Computed values

crystal & space group & system & functional & result \\
\hline
V2WCr3 & Cmmm & (100) surface, 8.3 Å film & r2SCAN meta-GGA & D(E) averaged from about 0.2 eV below to about 0.2 eV above EF 0.878 states/eV per atom \\
SrAu₂ZnSn & I4̄m2, #119 & (100)-oriented surface, 4.4 Å film & GGA-PBEsol & D(E) averaged from about 0.2 eV below to about 0.2 eV above EF 0.675 states/eV per atom \\
HfNb6Mo2 & - & (001) film, about 9 Å thick (on the ordered crystal's own axes) & GGA-PBEsol & D(E) averaged from about 0.2 eV below to about 0.2 eV above EF 1.019 states/eV per atom \\
Ti₅Mo & P1̄, #2 & - & mTASK & D(E) averaged from about 0.2 eV below to about 0.2 eV above EF 0.994 states/eV per atom \\
Pt₆Ni₂Al & - & (001) film, about 8 Å thick (on the ordered crystal's own axes), with Rh for the outermost Pt & rMS-RPBEl & D(E) averaged from about 0.2 eV below to about 0.2 eV above EF 1.454 states/eV per atom \\
V₄WRu & Cmmm, #65 & - & r2SCAN+SOC & D(E) averaged from about 0.2 eV below to about 0.2 eV above EF 0.486 states/eV per atom \\
ZrV₃C₄ & R3̄m, #166 & (112̄0)-oriented surface, 6.0 Å film & GGA-PBEsol & D(E) averaged from about 0.2 eV below to about 0.2 eV above EF 0.504 states/eV per atom \\
MnFe₂PdNi₂ & - & (110) film, about 7 Å thick (on the ordered crystal's own axes), with Pt for the outermost Mn & DFT-LDA & D(E) averaged from about 0.2 eV below to about 0.2 eV above EF 1.086 states/eV per atom; spin polarisation of the electronic states near the Fermi level -54.91 %; largest local magnetic moment (spin contribution) 3.000 μB \\
La₂PdGa₁₀ & - & (101) film, about 13 Å thick (on the ordered crystal's own axes), with Al for the outermost Ga & HSE06 hybrid DFT & D(E) averaged from about 0.2 eV below to about 0.2 eV above EF 0.249 states/eV per atom \\
Hf₂Nb₂CN₂ & Imm2, #44 & (010)-oriented surface, 11.2 Å film & GGA-PBEsol & D(E) averaged from about 0.2 eV below to about 0.2 eV above EF 0.458 states/eV per atom \\
IrNi₄ & I4/m, #87 & (100)-oriented surface, 8.4 Å film & HSE06 hybrid DFT & D(E) averaged from about 0.2 eV below to about 0.2 eV above EF 0.247 states/eV per atom; spin polarisation of the electronic states near the Fermi level -3.82 %; largest local magnetic moment (spin contribution) 1.112 μB \\
Nb₂Pt & I4/mcm, #140 & (101)-oriented surface, 12.0 Å film & MS1 & D(E) averaged from about 0.2 eV below to about 0.2 eV above EF 1.008 states/eV per atom \\